Simulation summary

PBEsol predicts that Nb2CSb (space group P63/mmc) (on the lattice of Hf2CSb) has an average DOS within approximately ±0.2 eV of the Fermi level of 0.707 states/eV per atom.

vdW-DF3-opt1 gives Nb5Ni (space group Cmmm) (at 10 GPa) an average DOS within approximately ±0.2 eV of the Fermi level of 0.939 states/eV per atom.

r2SCAN predicts that Ba2Pt2Zn intermetallic (space group Immm) has an average DOS within approximately ±0.2 eV of the Fermi level of 0.570 states/eV per atom, an unscreened plasma energy averaged over polarisation directions of 4.145 eV and a mean ρ0 × λ over crystal directions of 16.43 10⁻¹⁶ Ω m².

HSE06 predicts that NbPt3 intermetallic (space group Pm-3m) has an average DOS within approximately ±0.2 eV of the Fermi level of 1.104 states/eV per atom and an average band velocity magnitude at EF of 2.856 10⁵ m/s.

LDA gives HfNbCAl (space group P63mc) an average DOS within approximately ±0.2 eV of the Fermi level of 0.289 states/eV per atom.

LDA predicts that β-MoNi4 has an average DOS within approximately ±0.2 eV of the Fermi level of 0.986 states/eV per atom.

SCAN predicts that barium molybdenum ruthenium arsenide (BaMoRuAs2) (space group I-4m2) has an average DOS within approximately ±0.2 eV of the Fermi level of 0.853 states/eV per atom.

r2SCAN gives BaCuSn3 intermetallic (space group I4mm) (+1% biaxial strain in the (100) plane) an average DOS within approximately ±0.2 eV of the Fermi level of 0.238 states/eV per atom, an E_strained − E_unstrained of 1.159 meV/atom and an average of the two in-plane principal stresses (tension taken as positive) of 0.584 GPa.

HSE06 predicts that NiAuAg2 (space group R3m) has an average DOS within approximately ±0.2 eV of the Fermi level of 0.286 states/eV per atom, a spin polarization around the Fermi energy of -17.14 % and a largest on-site spin moment of 1.188 μB.

HSEsol predicts that Cd2SeTe (space group R-3m) has an average DOS within approximately ±0.2 eV of the Fermi level of 0.159 states/eV per atom.

PBEsol gives calcium nickel arsenide (Ca2Ni3As) (space group R-3m) (on the lattice of Ca2Rh3As) an average DOS within approximately ±0.2 eV of the Fermi level of 0.630 states/eV per atom.

r2SCAN gives Ti2Pd2Ni2InAl (space group P-4m2) an average DOS within approximately ±0.2 eV of the Fermi level of 0.756 states/eV per atom.

rVV10 gives Zr2VSe3Te3 (space group P3m1) an average DOS within approximately ±0.2 eV of the Fermi level of 0.459 states/eV per atom, a spin polarization around the Fermi energy of 51.09 %, an arithmetic mean of the Voigt and Reuss shear moduli of 18.16 GPa, a VRH Young's modulus of 45.92 GPa, an elastic stiffness c11 of 75.67 GPa and an elastic stiffness c12 of 25.96 GPa.

HSEsol gives trinickel carbide (space group R-3c) (+2% biaxial strain in the (10-10) plane, other dimensions held) an average DOS within approximately ±0.2 eV of the Fermi level of 0.373 states/eV per atom, an E_strained − E_unstrained of 10.77 meV/atom and an average of the two in-plane principal stresses (tension taken as positive) of 8.913 GPa.

HSE06 predicts that ZrPd (space group Cmcm) has an average DOS within approximately ±0.2 eV of the Fermi level of 0.409 states/eV per atom and an average band velocity magnitude at EF of 4.411 10⁵ m/s.

HLE17 gives β-molybdenum monoboride (space group Cmcm) (-1.6% biaxial strain in the (001) plane) an average DOS within approximately ±0.2 eV of the Fermi level of 0.450 states/eV per atom and an average band velocity magnitude at EF of 5.603 10⁵ m/s.